Simulation summary

We ran LDA on the (001) facet of pseudobrookite-type TiSc2O5 (15.0 Å thick film) and found that its IP is 7.51 eV. When a sheet of WSTe is calculated with HSE06, the IP is 5.29 eV. We ran r²SCAN+rVV10 on an O_F center (site 6 of 6) in a sheet of copper vanadium fluoride (CuV2F12) (with 2.08% oxygen) (remark: doubtful) and found that its IP is 8.37 eV. We ran HSE06 on the (11-20) facet of yttrium gallium nitride (YGaN2) (P3m1, trigonal) (3.5 Å thick film) and found that its IP is 4.19 eV. When the (11-20) facet of ordered Ga0.4Al0.6P (R3m, rhombohedral) (5.8 Å thick film) is calculated with PBEsol, the IP is 5.58 eV. When the (100) facet of cesium gallium bromide (CsGaBr4) (Pnma, orthorhombic) (12.2 Å thick film) is calculated with PBEsol+SOC, the IP is 6.68 eV. When the (100) facet of Al3AsSb2 (I-4m2, tetragonal) (4.3 Å thick film) is calculated with TASK, the IP is 5.40 eV. When the (11-20) facet of ScCsGeBr6 (P312, trigonal) (14.0 Å thick film) is calculated with HSE06, the IP is 7.00 eV. When the (10-10) facet of calcium cadmium oxide (Ca2CdO3) (P-3m1, trigonal) (11.7 Å thick film) is calculated with r2SCAN, the IP is 3.47 eV. We ran r2SCAN on a sheet of ordered Hf0.4Zr0.4Ti0.2Se2 (Cm, monoclinic) (N = 2 layers) and found that its IP is 5.75 eV. We ran PBEsol on the (110) facet of zincblende AlAs (12.1 Å thick film) and found that its IP is 5.36 eV. In experiments on AlAs (F-43m), the ionisation energy is 6 eV. When the (110) surface of CdSn4Te5 (I4) (7.0 Å film) is calculated with HSE12s (remark: doubtful: this k-mesh is coarse for a metal), the IP is 4.57 eV.